| compound | symmetry | case | functional | remark | spectral width of the emission at room temperature (e⁻ capture, initial q = +3) [eV] |
|---|---|---|---|---|---|
| triclinic K₄SnO₄ (potassium orthostannate) | P1̄, no. 2 | Sn-on-K antisite, 2i site at (0.22, 0.46, 0.12) | r²SCAN with HSE06 band edges | further charges may be stable | 0.59 |